DFT results

Within optB88-vdW//rev-vdW-DF2, the reaction ring-C6* → chain-C6* on Ru(10-15) (chain-C6: a chain of bare carbon atoms, ring-C6: a ring of bare carbon atoms) (remark: the same calculation in rev-vdW-DF2 missed its lab check) is found to have a reaction barrier measured from the adsorbed reactant of 0.41 eV. the reaction MoH2Cp2* → MoH2(Cp)* + (Cp)* on Mo(110) precovered with 4.6 NH per nm² (in-plane cell area 1.75 nm²) was studied in optB88-vdW//rev-vdW-DF2 (remark: the same calculation in rev-vdW-DF2 missed its lab check on clean surfaces' barriers), where its reaction barrier measured from the adsorbed reactant equals 0.22 eV and its saddle-point energy with respect to the gaseous reactant equals -3.47 eV.